NbMoRhAl in P4mm; PET-MAD-S 1.6 (machine-learned potential); min. optical phonon freq. at Γ (imag. as negative) 126.2 1/cm
InGa₂P₂Sb in Imm2, -2.25% uniaxial strain parallel to [010]; PBEsol; min. optical phonon freq. at Γ (imag. as negative) 38.64 1/cm
LaAuCdGe2 in I-4m2; PBEsol; min. optical phonon freq. at Γ (imag. as negative) 24.16 1/cm
LiHg₂AlSe₄ in I-4, biaxially strained by +3% in the (110) plane; r2SCAN; min. optical phonon freq. at Γ (imag. as negative) 26.16 1/cm